Formula	Symmetry	Case	Method	Remark	E_form [eV]
B1 lead selenide	-	neutral interstitial F (Fᵢ), 32-atom host supercell, Se-rich regime	GGA-PBE	-	-1.7
CdAl₄	R3̄m, #166	neutral missing Cd atom (v_Cd), 35-atom host supercell, Cd-rich regime	PET-OMat-S (machine-learned potential)	-	-0.1
SnGe₇	Amm2, #38	neutral missing Ge atom (v_Ge) (site 5 of 5), 32-atom host supercell, Sn-rich regime	SevenNet-0 (machine-learned potential)	-	1.2
Ge7Si3	Cm	neutral Ge vacancy (site 3 of 4), 30-atom cell, Ge-rich	GGA-PBE	doubtful: it includes the strain energy of another functional's geometry	2.2
Li2ZrTeO6	R3	neutral O vacancy (3-fold site), 40-atom cell, from the pure elements	GGA-PBE	doubtful	2.8
scheelite-type calcium tungstate	-	neutral interstitial H (Hᵢ), 24-atom simulation cell, with respect to the elemental phases	AM05	doubtful: it includes the strain energy of another functional's geometry	1.7
PtNi2	P-3m1	neutral Pt-on-Ni antisite, 27-atom cell, Pt-rich	GGA-PBE	-	-0.2
Cd₂HgCl₆	-	neutral missing Cd atom (v_Cd) in a sheet, 27-atom simulation cell, with respect to the elemental phases	GGA-PBE	-	5.0